Computed values

Calculations on tetragonal Cr2Pt4NiPd (I4/mmm, #139) with MS1 yield a net spin moment of 0.90 μ_B/atom. With B1WC, we obtain for tetragonal AlB3N4 (P-4m2, #115) a calculated band gap E_g of 4.58 eV. Calculations on orthorhombic AgBiSnS4 (Imma, #74) with r²SCAN yield a cell parameter a of 7.762 Å, a b of 7.937 Å, a unit-cell parameter c of 11.19 Å, a crystal density of 5.431 g/cm³ and a mean NN distance of 2.589 Å. With rSCAN, we obtain for cubic ZrPtPdZn (F-43m, #216) a formation enthalpy of -0.81 eV/atom. With GGA-PBEsol, we obtain for GeSi4C5 (I-4) a calculated band gap E_g of 1.35 eV. Calculations on orthorhombic Ti2MoAlN2 (Imm2, #44) (at 4 GPa) with HISS yield a calculated band gap E_g of 0.00 eV. With PET-MAD-S 1.6 (machine-learned potential), we obtain for orthorhombic PdPt5Ag2 (Immm, #71) a polycrystalline shear modulus in the Voigt-Reuss-Hill approximation of 49.59 GPa, a Hill-averaged Young's modulus of 136.8 GPa, a highest zone-center phonon frequency of the computed cell of 210.6 cm-1, a formation energy referenced to the Cmmm phases of Pd3Ag and Pt3Ag of 12.24 meV per atom, a VRH Poisson's ratio of 0.379 and a polycrystalline longitudinal sound velocity of 3.852 km s⁻¹. With HSE06+D3(BJ), we obtain for ReMoS3Te (P3m1) (at 6 GPa) (remark: without LO-TO splitting) a highest-frequency Γ mode without LO–TO splitting of 500 cm-1.